DFT results

Formula, Space group, Case, Theory, net unpaired spin inside the atomic Voronoi polyhedron [electrons]
diamond cubic Si, Fd-3m, "Fe on Si's site, charge 0, spin 2, about Cs symmetry, nucleus: Fe with 4 Si at 2.39 to 2.44 Å, part of the defect and with the most spin", r2SCAN on HSE06 geometries, 3.382